| Formula | Symmetry | Functional | Magnetization M [μB per atom] |
|---|---|---|---|
| Ti2MnFe | Fm-3m, #225 | r2SCAN | 0.48 |
| Y4InGa3 | Pmm2, #25 | r2SCAN | 0.12 |
| Sc10Ga3Ge3 | P-62m | r2SCAN | 0.03 |
| ZnPdF5 | C2/c | r2SCAN | 0.00 |